DFT results

KSbS2 (C2/c, no. 15), (001) surface, 8.9 Å thick film
functional: DFT (PBE)
average distance from each atom to its closest neighbor: 2.635 Å
slab thickness between the outermost nuclei: 6.451 Å
shortest nearest-neighbor distance: 2.370 Å